- monoclinic ZrO2 (P21/c), Hf on Zr's site next to Y on Zr's site, charge +1, spin 1, about C1 symmetry, nucleus: O with 2 Zr at 2.18 to 2.20 Å and 1 Y at 2.37 Å, with the most spin: PBEsol on HSE06 geometries ¹⁷O hyperfine coupling (Axx + Ayy + Azz)/3 -9.60 MHz, electron–nuclear dipolar coupling constant T for ¹⁷O (A∥ = A_iso + 2T) -39.6 MHz, eQV_zz/h at the ¹⁷O nucleus -8.96 MHz, atomic spin population (Voronoi partitioning) 0.541 electrons
- alpha-aluminum oxide (R-3c), calcium at the aluminum position adjacent to germanium at the aluminum position, charge -1, spin 1/2, about C3 symmetry, nucleus: O with 3 Al at 1.82 to 1.94 Å and 1 Ge at 2.05 Å, 2.05 Å from the atom with the most spin, mean of 3 alike: HSE06 (remark: this charge is never the stable one) ¹⁷O hyperfine coupling (Axx + Ayy + Azz)/3 -129 MHz, electron–nuclear dipolar coupling constant T for ¹⁷O (A∥ = A_iso + 2T) -18.7 MHz, eQV_zz/h at the ¹⁷O nucleus 2.42 MHz, electric field gradient asymmetry parameter 0.47, atomic spin population (Voronoi partitioning) 0.116 electrons, l = 0 projected spin population in the atom's PAW sphere 0.014 electrons
- HZO (Pc), silicon at the hafnium position adjacent to strontium at the hafnium position, polar orthorhombic phase, Hf and Zr in alternate (001) planes, charge -1, spin 1/2, about C1 symmetry, nucleus: O with 2 Hf at 2.07 to 2.12 Å and 1 Zr at 2.15 Å, 2.56 Å from the atom with the most spin: HSE06 (remark: this charge is never the stable one) ¹⁷O hyperfine coupling (Axx + Ayy + Azz)/3 -8.53 MHz, electron–nuclear dipolar coupling constant T for ¹⁷O (A∥ = A_iso + 2T) -7.40 MHz, eQV_zz/h at the ¹⁷O nucleus 1.67 MHz, electric field gradient asymmetry parameter 0.43, atomic spin population (Voronoi partitioning) 0.041 electrons, l = 0 projected spin population in the atom's PAW sphere 0.001 electrons
- β-gallium(III) oxide, strontium at the gallium position, charge 0, spin 1/2, on the Ga site with 6 O at a mean 2.00 Å, about C1 symmetry, nucleus: O with 3 Ga at 1.86 to 2.05 Å, 2.38 Å from the atom with the most spin: r2SCAN on HSE06 geometries (remark: a lower, rearranged state exists; in a test radical the isotropic part was over 25% off the all-electron value) ¹⁷O hyperfine coupling (Axx + Ayy + Azz)/3 -75.7 MHz, electron–nuclear dipolar coupling constant T for ¹⁷O (A∥ = A_iso + 2T) -51.8 MHz
- magnesium oxide, boron at the magnesium position adjacent to scandium at the magnesium position, charge -1, spin 1/2, about Cs symmetry, nucleus: O with 5 Mg at 2.05 to 2.21 Å and 1 Sc at 2.13 Å, 2.96 Å from the atom with the most spin: PBEsol on HSE06 geometries ¹⁷O hyperfine coupling (Axx + Ayy + Azz)/3 -8.83 MHz, electron–nuclear dipolar coupling constant T for ¹⁷O (A∥ = A_iso + 2T) -4.47 MHz, eQV_zz/h at the ¹⁷O nucleus -1.20 MHz, atomic spin population (Voronoi partitioning) 0.033 electrons
- monoclinic hafnia (P21/c), carbon at the oxygen position adjacent to lanthanum at the hafnium position, charge 0, spin 1/2, on the O site with 4 Hf at a mean 2.20 Å, about C1 symmetry, nucleus: O with 4 Hf at 2.20 to 2.22 Å, 2.7 Å from the atom with the most spin: DD-PBE0 on HSE06 geometries ¹⁷O hyperfine coupling (Axx + Ayy + Azz)/3 -5.47 MHz, electron–nuclear dipolar coupling constant T for ¹⁷O (A∥ = A_iso + 2T) -2.34 MHz, eQV_zz/h at the ¹⁷O nucleus 0.69 MHz, atomic spin population (Voronoi partitioning) 0.013 electrons
- rutile TiO2 (P42/mnm), Al on Ti's site next to interstitial H, charge -1, spin 1/2, about C1 symmetry, nucleus: O with 3 Ti at 1.88 to 2.04 Å, 2.04 Å from the atom with the most spin: HSE06 ¹⁷O hyperfine coupling (Axx + Ayy + Azz)/3 5.62 MHz, electron–nuclear dipolar coupling constant T for ¹⁷O (A∥ = A_iso + 2T) -2.52 MHz, eQV_zz/h at the ¹⁷O nucleus 1.35 MHz, electric field gradient asymmetry parameter 0.86, atomic spin population (Voronoi partitioning) 0.015 electrons, l = 0 projected spin population in the atom's PAW sphere -0.001 electrons
- low quartz (silica), fluorine at the oxygen position adjacent to sulfur at the oxygen position, charge 0, spin 1/2, about C1 symmetry, nucleus: O with 2 Si at 1.62 to 1.64 Å, 1.64 Å from the atom with the most spin: r2SCAN on HSE06 geometries (remark: this charge is never the stable one; in a test radical the isotropic part was over 25% off the all-electron value) ¹⁷O hyperfine coupling (Axx + Ayy + Azz)/3 -39.5 MHz, electron–nuclear dipolar coupling constant T for ¹⁷O (A∥ = A_iso + 2T) -10.8 MHz